1. LaY2P3 [P-3m1, no. 164]: r²SCAN absorptive part of the interband relative permittivity at 3 eV 8.6, absorptive part of the interband relative permittivity at 5 eV 8.9